{"formula": "a free-standing (011) film of 16 cation layers cut from monoclinic (P21/c) HfO2", "case": "bare", "xc": "r2SCAN on r2SCAN+rVV10 geometries", "remark": "not checked against measurements", "specific surface energy (mean of both faces) [J/m²]": 1.8, "excess energy over the monoclinic bulk crystal (space group P21/c) [meV per cation]": 254.7, "size of the vacuum-level shift from one face to the other [eV]": 0.01}